Pb<sub>3</sub>CdSe<sub>2</sub>Te<sub>2</sub> (R-3m) by r2SCAN => CBM effective mass 0.17 m_e
CdSnPAs (I2<sub>1</sub>2<sub>1</sub>2<sub>1</sub>) by LAK => CBM effective mass 0.06 m_e
ordered CsNaS<sub>0.5</sub>Te<sub>0.5</sub> (P4mm) by HLE17 => CBM effective mass 0.33 m_e
Pb6CdTe7 (I4/mmm) by r2SCAN => CBM effective mass 0.19 m_e
NaLa<sub>2</sub>TaO<sub>6</sub> (R3) by r²SCAN+D3(BJ)-ATM (remark: doubtful) => CBM effective mass 3.05 m_e
LiMgAuSe2 (Pccm) by PBEsol => CBM effective mass 0.68 m_e
ordered Mg<sub>0.2</sub>Cd<sub>0.2</sub>Zn<sub>0.6</sub>O (Imm2) by LDA => CBM effective mass 0.16 m_e
Hg2Zn3S5 (R3m) by mBJ => CBM effective mass 0.22 m_e
Sr<sub>2</sub>Ca<sub>4</sub>GeO<sub>8</sub> (I4/mmm) by r²SCAN+D3(BJ)-ATM => CBM effective mass 0.41 m_e
BeMg<sub>3</sub>SeTe<sub>3</sub> (P3m1) by GLLB-SC => CBM effective mass 0.23 m_e
ordered Cd<sub>2</sub>Sn<sub>0.5</sub>Ge<sub>0.5</sub>O<sub>4</sub> (C2/m) by HSE12 => CBM effective mass 0.24 m_e
Cu<sub>2</sub>ZnSiS<sub>2</sub>Te<sub>2</sub> (C2) by r²SCAN+D4+SOC => CBM effective mass 0.17 m_e